DFT results

formula	space group	system	functional	remark	E_vac − E_CBM [eV]	expt.
AlB2As3	I-4m2	(100) surface, 3.5 Å film	r2SCAN	-	3.93	-
PbCd3Se2Te2(010) surface	#38	film 15.1 angstroms in thickness	MS-PBEl	-	3.58	-
TlCdSbCl6(11-20) surface	#149	film 13.7 angstroms in thickness	TASK	-	2.70	-
RbKMgH4(100) surface	#107	film 10.1 angstroms in thickness	r2SCAN	-	0.53	-
InGa2P2Sb(010) surface	#44	film 4.1 angstroms in thickness	LDA	-	4.06	-
Rb2ZrBr6	-	(111) film, about 12 Å thick (on the ordered crystal's own axes), with K for the outermost Rb	HISS	-	3.21	-
Hf4Se5Te3	Pm	sheet, 2 layers	HSE06+D3(BJ)	doubtful: this k-mesh is coarse for a metal	4.89	-
ScSH(11-20) surface	#187	film 3.5 angstroms in thickness	r2SCAN+D3(BJ)-ATM	-	5.60	-
CaBiS2Br(010) surface	#12	film 6.0 angstroms in thickness	r2SCAN	-	3.86	-
CoVO4	C2/m	(001) surface, 11.8 Å film	HSE06	-	4.99	-
Fr2PdBr6	Fm-3m	(111) surface, 6.2 Å film	HSE06	-	4.64	-
TiSiO4(100) surface	#113	film 6.6 angstroms in thickness	r2SCAN+D3(BJ)-ATM	-	5.45	-
rhombohedral BaBiO3(11-20) surface	-	film 9.3 angstroms in thickness	HSEsol	-	4.08	-
AgSbS2(001) surface	#13	film 10.8 angstroms in thickness	HSE06	-	3.78	-
Zn6Se5Te(10-10) surface	#157	film 18.1 angstroms in thickness	LDA	-	4.39	-
Pb2SnS3	Immm	(100) surface, 8.3 Å film	r2SCAN	-	3.25	-
K2SrCd2O4(010) surface	#12	film 7.4 angstroms in thickness	r2SCAN+D3(BJ)-ATM	-	2.12	-
PbSnSSe	R3m	(11-20) surface, 10.5 Å film	HSE06	doubtful: the cells may differ in a second way, such as a distortion that only some of them made, so their differences needn't come from the stated change	3.63	-
Mg4SeTe3(11-20) surface	#160	film 4.5 angstroms in thickness	PBEsol	-	3.16	-
InTeS(001) surface	#14	film 13.2 angstroms in thickness	MS-B86bl	-	4.75	-
LaCrF6(001) surface	#225	film 8.4 angstroms in thickness	r2SCAN	-	3.80	-
Al4PAsSb2	P3m1	(11-20) surface, 10.3 Å film	PBEsol	-	4.00	-
CsAgCdTe2(100) surface	#119	film 4.6 angstroms in thickness	PBEsol	-	3.18	-
Cs2NaVO4	P21/m	(010) surface, 15.3 Å film	HSE06	-	1.10	-
Al2O3(100) surface	#36	film 19.4 angstroms in thickness	optB88-vdW	-	6.87	Al2O3 (phase not stated): electron affinity 1.35 eV
Pb4GeTe5	R-3m	(11-20) surface, 8.9 Å film	optB88-vdW	-	3.94	-
Al4N2PAs(11-20) surface	#156	film 3.5 angstroms in thickness	LDA	-	3.21	-
Fr4HfTe4(110) surface	#121	film 16.4 angstroms in thickness	PBEsol	-	1.98	-
ZnSb2(001) surface	#14	film 12.9 angstroms in thickness	BEEF-vdW	-	4.28	-
Ge3S2I2	#12	freestanding sheet, 2L	HISS+SOC	-	3.94	-
Pd2GeO6	-	freestanding sheet	r2SCAN	-	6.38	-
ScBi2S4Cl(010) surface	#12	film 9.8 angstroms in thickness	PBEsol	-	4.73	-